Simulation summary

Task: estimate the DD-PBE0 on HSE06 geometries result for Na on Mg's site next to a vacancy of Mg in MgO in Fm-3m (charge 0, spin 3/2, about Cs symmetry, nucleus: Mg with 6 O at 2.00 to 2.22 Å, 4.7 Å from the atom with the most spin).
Answer: e²qQ/h for ²⁵Mg 6.26 MHz and net spin within the atom's Voronoi cell 0.009 electrons

Task: estimate the r2SCAN on HSE06 geometries result for the C_{Si}-Mg_{Si} associate in 4H-silicon carbide (4H polytype, charge 0, spin 1, on the hexagonal site of Si and the quasi-cubic site of Si, about C1 symmetry, nucleus: Mg with 4 C at 2.09 to 2.21 Å, part of the defect, 3.12 Å from the atom with the most spin) (remark: the ground state is unsure).
Answer: e²qQ/h for ²⁵Mg -8.88 MHz and net spin within the atom's Voronoi cell 0.051 electrons